Simulation summary

Within GGA-PBEsol, a hafnium dopant on a titanium site (14-fold site) in Ti5Ga4 in P63/mcm, no. 193 (10% Hf) is found to have a density of states N(E) averaged over approximately EF ± 0.4 eV of 1.028 states/eV per atom.

C40 vanadium disilicide in P6222, no. 180 was studied in vdW-DF-C09, where its density of states N(E) averaged over approximately EF ± 0.4 eV equals 0.458 states/eV per atom.

A neutral La-on-Al antisite in Li2LaAl in Fm-3m (32-atom cell) was studied in optB88-vdW, where its density of states N(E) averaged over approximately EF ± 0.4 eV equals 0.508 states/eV per atom.

1T-titanium(IV) selenide (under -3.6% of biaxial strain in the (0001) plane) was studied in GFN1-xTB (tight binding) (remark: doubtful: it relaxed to a cell whose proportions differ from the given one's by over 8%), where its density of states N(E) averaged over approximately EF ± 0.4 eV equals 0.716 states/eV per atom.

Within GGA-PBEsol, a neutral silicon-site vacancy in hexagonal pentatantalum trisilicide (32-atom cell) is found to have a density of states N(E) averaged over approximately EF ± 0.4 eV of 0.643 states/eV per atom.

Au3Mg2 in P-3m1, no. 164 was studied in MS2, where its density of states N(E) averaged over approximately EF ± 0.4 eV equals 0.327 states/eV per atom.

Within GGA-PBE, orthorhombic platinum monosilicide in Pnma, no. 62 is found to have a density of states N(E) averaged over approximately EF ± 0.4 eV of 0.239 states/eV per atom.

A gallium dopant on a germanium site (site 1 of 2) in Ti2GeSi3 in P2, no. 3 (1 in 6) was studied in GGA-PBEsol, where its density of states N(E) averaged over approximately EF ± 0.4 eV equals 0.385 states/eV per atom.